formula; symmetry; functional; shear modulus G [GPa]; E [GPa]
ThAl₄C₄; I4/m; r2SCAN+rVV10; 114; 282
BaBeTe₂; I4̄2d; r²SCAN; 18; 46
Tm3Al5O12; Pm; r²SCAN; 103; 262
YAl₃C₃; R3m; r²SCAN; 138; 323
Mg₃NiO₄; Cm; r2SCAN+U; 32; 89
Ti5C4N; C2/m; r²SCAN; 210; 500
CaB₅C₂N₂H₃; Cmc2₁; r²SCAN; 69; 169
BiPtTe; P-3m1; r²SCAN; 17; 44